DFT results

formula & space group & theory & atomic volume [A^3/atom] \\
\hline
TiSiAs & P4/nmm & PBEsol & 15.3 \\